DFT (PBEsol) predicts that Co7Ag5Cu2 (P3m1, no. 156) has a cell length a of 2.637 Å and a c of 30.11 Å. r2SCAN meta-GGA predicts that Ti3Ru2Sn3 (P-62m, no. 189) has a cell length a of 7.289 Å and a c of 3.084 Å. r2SCAN meta-GGA gives the point defect N_{C} in Hf2PbC (P6_3/mmc, no. 194) (sublattice concentration 1/8) a cell length a of 3.367 Å, a c of 14.54 Å, a mean distance between the dopant and its 6 nearest neighbours of 2.278 Å and a volumetric strain based on volume per atom of -0.446 %. r2SCAN meta-GGA gives Mg2RuCoSb2 (C2/c) a cell length a of 8.556 Å, a unit-cell parameter b of 12.37 Å and a c of 5.997 Å. r2SCAN meta-GGA gives a vanadium-on-Cr substitution in CrRh2Sn (P4/mmm, no. 123) (sublattice concentration 1/8) a cell length a of 4.162 Å, a c of 3.542 Å, a mean distance between the dopant and its 12 nearest neighbours of 2.788 Å and a volumetric strain based on volume per atom of 0.064 %. r2SCAN meta-GGA predicts that Si substituting for Sb in Ti3Sb (I4/mmm) (1 in 9) has a cell length a of 4.043 Å, a c of 8.629 Å, a mean distance between the dopant and its 12 nearest neighbours of 2.825 Å and a volumetric strain based on volume per atom of -1.278 %. r2SCAN meta-GGA predicts that SrAg2SiTe3Se (P1) has a cell length a of 6.658 Å, a unit-cell parameter b of 6.800 Å, a c of 6.815 Å, a volumetric mass density of 5.556 g/cc, a mean nearest-neighbour (NN) spacing of 2.612 Å and an average distance from Ag to its 5 nearest neighbors of 2.907 Å. r2SCAN meta-GGA predicts that Ti3NbRu4 (P4/mmm, no. 123) has a cell length a of 3.081 Å and a c of 12.41 Å. HSE06 hybrid DFT predicts that alpha-Cu2As2O7 (remark: not the ground state) has a cell length a of 7.468 Å, a unit-cell parameter b of 8.236 Å and a c of 9.869 Å. DFT (PBEsol) predicts that the point defect Cu_{Ti} in cubic TiS2 (doped with 12.5% copper) has a cell length a of 9.601 Å, a mean distance between the dopant and its 6 nearest neighbours of 2.376 Å and a volumetric strain based on volume per atom of -0.499 %. r2SCAN meta-GGA predicts that the point defect Ge_{Ga} in L12 Fe3Ga (Pm-3m, no. 221) (sublattice concentration 1/8) has a cell length a of 3.640 Å, a mean distance between the dopant and its 12 nearest neighbours of 2.575 Å and a volumetric strain based on volume per atom of -0.090 %. r2SCAN meta-GGA gives the point defect Fe_{Ru} in Na4RuH6 (R-3c, no. 167) (sublattice concentration 1/4) a cell length a of 8.997 Å, a c of 11.20 Å, a mean distance between the dopant and its 6 nearest neighbours of 1.651 Å and a volumetric strain based on volume per atom of -1.616 %.